compound & space group & system & theory & remark & result \\
\hline
monoclinic HfO$_{2}$ & #14 & complex of a W substitutional on Hf and a Sc substitutional on Hf, most stable geometry for each charge state & DD-r2SCAN & not checked against measurements & (0/−) CTL above the VBM 4.06 eV; ∂(ε(0/-1) − E$_{VBM}$)/∂P 20 meV/GPa; d[E$_{C}$ − ε(0/-1)]/dP -13 meV/GPa \\
alpha-quartz SiO2 & P3221 & P on Si's site next to interstitial H, net spin 1 μB at charge +1 and 0 μB at charge 0, in a metastable form at charge 0 & HISS & it has rearranged away from the named sites; one charge is never the lowest (negative U); this method missed its lab check & (+/0) CTL above the VBM 3.49 eV; (+/0) CTL below the CBM 5.48 eV \\
MgO & Fm-3m & interstitial H, net spin 1 μB at charge 0 and 0 μB at charge -1 & HSE06 & one charge is never the lowest (negative U) & (0/−) CTL above the VBM 4.16 eV; (0/−) CTL below the CBM 2.38 eV \\
ZnO & - & complex of a S substitutional on O and a N substitutional on O, most stable geometry for each charge state & r²SCAN & its two charges lie on unlike sites or axes; one charge would lose its carrier to a band; not checked against measurements & (+/0) CTL above the VBM -0.20 eV; ∂(ε(+1/0) − E$_{VBM}$)/∂P -15 meV/GPa; d[E$_{C}$ − ε(+1/0)]/dP 25 meV/GPa \\
Ta_W defect in freestanding single-layer 2H-WS$_{2}$ at +2% biaxial strain & - & - & HSE06 & such values missed their lab check & (+/0) CTL above the VBM -0.25 eV; (+/0) CTL below the CBM 2.12 eV; position of the +1/0 defect transition level relative to E$_{vac}$ -6.27 eV; (0/−) CTL above the VBM 0.60 eV; (0/−) CTL below the CBM 1.27 eV; position of the 0/-1 defect transition level relative to E$_{vac}$ -5.42 eV \\
3C-SiC & - & F substitutional on C, net spin moment: 1 μB for charge +2, 0 μB for charge +1 & HISS & this method missed its lab check & (2+/+) CTL above the VBM 1.53 eV; (2+/+) CTL below the CBM 1.22 eV \\
MgZnSe$_{2}$ & #115 & Sc substitutional on Zn, atomically ordered alloy & HSE06 & less sure for a partly filled d or f shell; the host's gap may be too narrow; this method missed its lab check & (+/0) CTL above the VBM 2.78 eV; (+/0) CTL below the CBM 0.16 eV \\
BN & #216 & complex of a S substitutional on N and an O substitutional on N, most stable geometry for each charge state & DD-r2SCAN & the pair may not be bound; not checked against measurements & (2+/0) CTL above the VBM 4.85 eV; ∂(ε(+2/0) − E$_{VBM}$)/∂P 9 meV/GPa; d[E$_{C}$ − ε(+2/0)]/dP -5 meV/GPa \\
InAl$_{3}$P$_{4}$ & #215 & Fe substitutional on Al, atomically ordered alloy & DD-RSH-CAM & less sure for a partly filled d or f shell; this method missed its lab check & (0/−) CTL above the VBM 1.08 eV; (0/−) CTL below the CBM 1.47 eV \\
A-type La$_{2}$O$_{3}$ & - & Sn substitutional on La, net spin moment: 1 μB for charge 0, 0 μB for charge -1 & DD-r2SCAN & one charge is never the lowest (negative U) & (0/−) CTL above the VBM 3.24 eV; (0/−) CTL below the CBM 2.79 eV \\
Si & - & Se-vacancy complex, most stable geometry for each charge state & HSE06 & the spin is unsure & (0/−) CTL above the VBM 1.03 eV; ∂(ε(0/-1) − E$_{VBM}$)/∂P -31 meV/GPa; d[E$_{C}$ − ε(0/-1)]/dP 13 meV/GPa \\
α-CaF$_{2}$ & - & Ag interstitial defect & DD-RSH-CAM & a lower state may be missing; less sure for a partly filled d or f shell; the carriers may be the host's own; a charge may not be stable; the host's gap may be too wide; this method missed its lab check & (2+/+) CTL above the VBM 4.19 eV; (2+/+) CTL below the CBM 9.15 eV \\
ferroelectric LiNbO$_{3}$ & - & Ag interstitial defect & r2SCAN with HSE06 band edges & a lower state may be missing; less sure for a partly filled d or f shell; an unsure finite-size correction; a charge may not be stable; the host's gap is unsure; the guest may have taken a host atom's site & (5+/4+) CTL above the VBM 1.09 eV; (5+/4+) CTL below the CBM 3.94 eV; (4+/3+) CTL above the VBM 1.33 eV; (4+/3+) CTL below the CBM 3.70 eV \\
Ga_Mo in free-standing monolayer 2H-MoTe$_{2}$ & - & - & rev-vdW-DF2 & such values missed their lab check & (−/2−) CTL above the VBM 1.26 eV; (−/2−) CTL below the CBM -0.15 eV; position of the -1/-2 defect transition level relative to E$_{vac}$ -3.82 eV \\
bixbyite In$_{2}$O$_{3}$ & #206 & complex of a vacancy on the In sublattice and a F substitutional on O, 6-coordinate In site, mean In–O bond length 2.19 Å, spin-only moments 1 μB (charge +1) and 0 μB (charge 0) & HSE06 & one charge is never the lowest (negative U) & (+/0) CTL above the VBM 1.88 eV; (+/0) CTL below the CBM 0.73 eV \\
InAl3As4 & P-43m & B on As's site, an ordered alloy & G0W0 from r2SCAN + r2SCAN relaxation energies & not converged with the cell's size; not checked against measurements & (−/2−) CTL above the VBM 0.84 eV \\
C & Fd-3m & Al on C's site next to Si on C's site, in its lowest form at each charge & DD-r2SCAN & the pair may not be bound & (0/−) CTL above the VBM 3.32 eV; ∂(ε(0/-1) − E$_{VBM}$)/∂P 11 meV/GPa; d[E$_{C}$ − ε(0/-1)]/dP -6 meV/GPa \\
cubic Y2O3 & Ia-3 & interstitial Co & HSE06 & a lower state may be missing; less sure for a partly filled d or f shell; a charge may not be stable; the host's gap may be too narrow; this method missed its lab check & (+/0) CTL above the VBM 5.06 eV; (+/0) CTL below the CBM 0.60 eV; (0/−) CTL above the VBM 5.07 eV; (0/−) CTL below the CBM 0.58 eV \\
Ta3N5 & Cmcm & Ba on Ta's site, on the 4c site with 6 N neighbours at a mean 2.08 Å & DD-RSH-CAM & - & (+/3−) CTL above the VBM 1.42 eV; (+/3−) CTL below the CBM 0.89 eV \\
sp²-bonded amorphous BN with a single Al interstitial & - & ground-state site in each structural model, averaged over models & HSE06 on r2SCAN geometries & not checked against measurements; the glass is a bond-switching model; charge or spin leaves the guest in some cells; an electronic state is unsure; a charge between them is left out, as it didn't stay on the guest; inside a band & (3+/+) CTL above the VBM -0.22 eV \\
Al$_{7}$BN$_{8}$ & #8 & W substitutional on B, atomically ordered alloy & r2SCAN with HSE06 band edges & spin-orbit coupling matters here, and is left out; less sure for a partly filled d or f shell; an unsure finite-size correction; the host's gap may be too narrow & (3+/2+) CTL above the VBM 1.53 eV; (3+/2+) CTL below the CBM 3.55 eV \\
densified glassy SiO$_{2}$ with a single Ir interstitial & - & ground-state site in each structural model, averaged over models & HSE06 on r2SCAN geometries & not checked against measurements; the glass is a bond-switching model & (3+/2+) CTL above the VBM 0.84 eV; (2+/+) CTL above the VBM 2.69 eV; (+/0) CTL above the VBM 3.13 eV; (0/−) CTL above the VBM 4.83 eV \\
anatase TiO$_{2}$ & - & Pd substitutional on Ti & DD-RSH-CAM & less sure for a partly filled d or f shell & (0/−) CTL above the VBM 2.65 eV; (0/−) CTL below the CBM 2.01 eV \\
zinc-blende CdS & - & Pb substitutional on Cd & DD-RSH-CAM & spin-orbit coupling matters here, and is left out & (2+/+) CTL above the VBM 0.95 eV; (2+/+) CTL below the CBM 1.73 eV; (+/0) CTL above the VBM 1.31 eV; (+/0) CTL below the CBM 1.37 eV \\
Si$_{2}$CN$_{4}$ & #41 & Cr interstitial defect & HSE06 & a lower state may be missing; less sure for a partly filled d or f shell; a charge may not be stable; the carriers may be the host's own; the host's gap may be too narrow; this method missed its lab check & (−/2−) CTL above the VBM 4.34 eV; (−/2−) CTL below the CBM 1.45 eV; (2−/4−) CTL above the VBM 5.66 eV; (2−/4−) CTL below the CBM 0.12 eV \\
Ga$_{3}$AlP$_{4}$ & #215 & Fe substitutional on Al, atomically ordered alloy & r2SCAN with HSE06 band edges & less sure for a partly filled d or f shell; a charge may not be stable; this method missed its lab check & (−/2−) CTL above the VBM 2.01 eV; (−/2−) CTL below the CBM 0.27 eV \\
Ge & - & Ga-vacancy complex, most stable geometry for each charge state & HSE06 & the spin is unsure & (−/2−) CTL above the VBM 0.44 eV; ∂(ε(-1/-2) − E$_{VBM}$)/∂P -7 meV/GPa; d[E$_{C}$ − ε(-1/-2)]/dP 57 meV/GPa \\
rhombohedral BaTiO$_{3}$ & - & Mn substitutional on Ti & HSE06 & less sure for a partly filled d or f shell; the host's gap is unsure; this method missed its lab check & (0/−) CTL above the VBM 1.84 eV; (0/−) CTL below the CBM 2.32 eV; (−/2−) CTL above the VBM 2.19 eV; (−/2−) CTL below the CBM 1.97 eV \\
rutile GeO2 & P42/mnm & Pd on Ge's site & DD-RSH-CAM & less sure for a partly filled d or f shell; the host's gap may be too wide & (0/−) CTL above the VBM 3.49 eV; (0/−) CTL below the CBM 1.71 eV; (−/2−) CTL above the VBM 4.31 eV; (−/2−) CTL below the CBM 0.88 eV \\
zinc-blende BP & F-43m & interstitial Pt & HSE06 & a lower state may be missing; spin-orbit coupling matters here, and is left out; less sure for a partly filled d or f shell; a charge may not be stable; this method missed its lab check & (2+/+) CTL above the VBM 0.12 eV; (2+/+) CTL below the CBM 1.84 eV \\
MgZnO2 & Pmc21 & N on O's site, an ordered alloy, on the 2a site with 2 Mg + 2 Zn neighbours at a mean 1.98 Å & r2SCAN with HSE06 band edges & an unsure finite-size correction; the host's gap may be too narrow; this method missed its lab check & (3+/+) CTL above the VBM 0.71 eV; (3+/+) CTL below the CBM 3.16 eV \\
MgZn$_{7}$Se$_{8}$ & #216 & Pd interstitial defect, atomically ordered alloy & HSE06 & a lower state may be missing; less sure for a partly filled d or f shell; the host's gap may be too narrow; this method missed its lab check & (+/0) CTL above the VBM 0.82 eV; (+/0) CTL below the CBM 1.68 eV \\